Computed values

crystal & case & method & remark & q(EF = E_VBM), a-HfO2 [e] & q at EF = E_CBM of amorphous HfO2 [e] \\
\hline
oxygen vacancy (V_O) close to the interface between amorphous HfO2 and amorphous Al2O3 & at a depth of 0.9 Å in amorphous Al2O3 from interface 1 & HSE & one site in one model; shallow levels aren't counted; a lower structure may be missing & 2 & 0.00 \\